aluminum (110) surface, bare before adsorption, with 1.1 × 10¹⁴ O atoms/cm² adsorbed, 0.90 nm² supercell; r2SCAN+rVV10; number of broken back bonds in the cell 0.0